First-principles data

PbHg2F6 in Immm by G0W0@r²SCAN -> minimum over k of Ec(k) − Ev(k) in r2SCAN-based G0W0 4.90 eV, direct QP gap minus fundamental QP gap (G_0W_0 from r2SCAN) 0.66 eV
NaMgIrH6 in F-43m, start: r²SCAN by G0W0@r²SCAN -> minimum over k of Ec(k) − Ev(k) in r2SCAN-based G0W0 5.80 eV, direct QP gap minus fundamental QP gap (G_0W_0 from r2SCAN) 0.12 eV
Pb2HgF6 in Cmce by G0W0@r²SCAN -> minimum over k of Ec(k) − Ev(k) in r2SCAN-based G0W0 5.64 eV, direct QP gap minus fundamental QP gap (G_0W_0 from r2SCAN) 0.51 eV
AlO(NO3) in P21, start: r²SCAN by G0W0@r²SCAN -> minimum over k of Ec(k) − Ev(k) in r2SCAN-based G0W0 7.97 eV, direct QP gap minus fundamental QP gap (G_0W_0 from r2SCAN) 0.26 eV
RbTlI2Br2 in Pnma by G0W0@r²SCAN -> minimum over k of Ec(k) − Ev(k) in r2SCAN-based G0W0 3.87 eV, direct QP gap minus fundamental QP gap (G_0W_0 from r2SCAN) 0.00 eV
CsTaS4 in Cc by G0W0@r²SCAN -> minimum over k of Ec(k) − Ev(k) in r2SCAN-based G0W0 2.52 eV, direct QP gap minus fundamental QP gap (G_0W_0 from r2SCAN) 0.00 eV
LiSrP in P63/mmc, start: r²SCAN by G0W0@r²SCAN -> minimum over k of Ec(k) − Ev(k) in r2SCAN-based G0W0 2.60 eV, direct QP gap minus fundamental QP gap (G_0W_0 from r2SCAN) 0.06 eV
KLi3Ti2F12 in P312, start: r²SCAN by G0W0@r²SCAN -> minimum over k of Ec(k) − Ev(k) in r2SCAN-based G0W0 9.89 eV, direct QP gap minus fundamental QP gap (G_0W_0 from r2SCAN) 0.00 eV
Cs2ScInF6 in Fm-3m by G0W0@r²SCAN -> minimum over k of Ec(k) − Ev(k) in r2SCAN-based G0W0 7.18 eV, direct QP gap minus fundamental QP gap (G_0W_0 from r2SCAN) 0.32 eV
Li24Zr6O19(O2)5 in Cm, start: r²SCAN by G0W0@r²SCAN -> minimum over k of Ec(k) − Ev(k) in r2SCAN-based G0W0 5.92 eV, direct QP gap minus fundamental QP gap (G_0W_0 from r2SCAN) 0.26 eV
YS2 in P2_1/c by G0W0@r²SCAN -> minimum over k of Ec(k) − Ev(k) in r2SCAN-based G0W0 3.83 eV, direct QP gap minus fundamental QP gap (G_0W_0 from r2SCAN) 0.14 eV
K3TlSc2S6 in C2/m by G0W0@r²SCAN -> minimum over k of Ec(k) − Ev(k) in r2SCAN-based G0W0 2.65 eV, direct QP gap minus fundamental QP gap (G_0W_0 from r2SCAN) 0.17 eV
BaHfSe3 in Pnma, start: r²SCAN by G0W0@r²SCAN -> minimum over k of Ec(k) − Ev(k) in r2SCAN-based G0W0 1.43 eV, direct QP gap minus fundamental QP gap (G_0W_0 from r2SCAN) 0.00 eV
As2TeS2 in Cmc2_1, start: r²SCAN by G0W0@r²SCAN -> minimum over k of Ec(k) − Ev(k) in r2SCAN-based G0W0 1.85 eV, direct QP gap minus fundamental QP gap (G_0W_0 from r2SCAN) 0.08 eV
Na2Se2O7 in P-1 by G0W0@r²SCAN -> minimum over k of Ec(k) − Ev(k) in r2SCAN-based G0W0 7.14 eV, direct QP gap minus fundamental QP gap (G_0W_0 from r2SCAN) 0.14 eV